Computed values

InP [F-43m, no. 216], primary In recoil, single 10.9 eV recoil event, 4 P nearest neighbours, 144-atom supercell at 0 K, initial velocity ~3° from [-1-1-1] and 68° from the vector to one of those neighbours, aimed to miss the P atom 4.4 Å ahead by 2.2 Å
functional: HSE06 on r²SCAN geometries
remark: not checked against measurements; may be off, as a trajectory didn't conserve energy well
maximum potential energy along the trajectory relative to the perfect crystal: 9.40 eV

MoS2, primary S recoil, 2H stacking, CN = 3 (Mo), N = 150 atoms, T = 0 K, lattice from r2SCAN+rVV10, recoil tilted ~3° from [10-10], 65° from the vector to a bonded atom, impact parameter b = 1.4 Å for the Mo 3.7 Å downrange, E_PKA = 15.7 eV, single run
functional: RPBE on r²SCAN geometries
remark: not checked against measurements
maximum potential energy along the trajectory relative to the perfect crystal: 12.84 eV

InGaZnO4, primary O recoil, layered, Ga/Zn-ordered structure, axes b < a < c, bonded to 3 In and 1 Zn, 182-atom cell at 0 K, kicked about 3° off [010], 43° from pointing at a bonded neighbour, on a line that passes 0.2 Å from the O atom 3.3 Å ahead, one trajectory after a recoil of 14.3 eV
functional: DFT (r2SCAN)
remark: not checked against measurements; may be off, as a trajectory didn't conserve energy well; may depend on the k-points and the cell's size
maximum potential energy along the trajectory relative to the perfect crystal: 11.30 eV

BN [F-43m, no. 216], primary B recoil, primary knock-on atom with 4 bonds to N, initial kinetic energy 74 eV, directed along [0.34 0.92 -1], 49° from head-on with a bonded neighbor, aimed 0.6 Å wide of the B atom 2.5 Å ahead, one 184-atom simulation at 0 K
functional: PBEsol on r²SCAN geometries
remark: not checked against measurements
maximum potential energy along the trajectory relative to the perfect crystal: 53.43 eV